First-principles data

| formula | space group | method | remark | calculated bandgap [eV] |
|---|---|---|---|---|
| GdSb2O4I | P4/mmm | HSE06 | - | 1.4 |
| Mg15CdZn8Se16S8 | P1 | r²SCANh | - | 3.6 |
| ZnGa9As9S | R3m | r²SCAN+rVV10 | - | 0.8 |
| Ni2Cu3Ga8 | Cmmm | r²SCAN | - | 0.0 |
| SrSc2O4 | Cmcm | r²SCANh | - | 4.2 |
| Mg2CdZn2Se5 | Imm2 | DD-RSH-CAM with spin-orbit coupling | - | 3.1 |
| GaS2 | C2/m | HSE06 | - | 1.6 |
| Ba2TmGaSe5 | Cmc2_1 | HSE06 | 4f levels left out | 1.9 |